{"formula": "manganese cobalt indium nitride (Mn2CoInN)", "sg": "P4/mmm, No. 123", "case": "+2% isotropic strain within the (001) plane", "xc": "PBEsol", "strain normal to the (001) plane [%]": -1.784}
{"formula": "ordered W1.5Mo1.5Pt", "sg": "P-4m2, No. 115", "case": "-2.4% isotropic strain within the (001) plane", "xc": "r2SCAN", "strain normal to the (001) plane [%]": 3.467}
{"formula": "intermetallic HfAu5Zn4", "sg": "P4/mmm, No. 123", "case": "-2% isotropic strain within the (001) plane", "xc": "r2SCAN", "strain normal to the (001) plane [%]": 3.210}
{"formula": "intermetallic V5Ga4", "sg": "I4/mmm, No. 139", "case": "+0.75% isotropic strain within the (001) plane", "xc": "r2SCAN", "strain normal to the (001) plane [%]": -0.888}
{"formula": "W3MoCu2Al10", "sg": "P4/mmm", "case": "-0.5% biaxial strain in the (001) plane", "xc": "r2SCAN", "strain normal to the (001) plane [%]": 0.224}
{"formula": "intermetallic Pt9AuSn2", "sg": "P4/mmm, No. 123", "case": "+1% isotropic strain within the (001) plane", "xc": "r2SCAN", "strain normal to the (001) plane [%]": -1.459}
{"formula": "intermetallic Ti3Mo4", "sg": "I4/mmm, No. 139", "case": "-0.8% isotropic strain within the (001) plane", "xc": "r2SCAN", "strain normal to the (001) plane [%]": 0.690}
{"formula": "CaIn2Te4", "sg": "I422", "case": "-4.5% biaxial strain in the (001) plane", "xc": "HSE06", "strain normal to the (001) plane [%]": 1.796}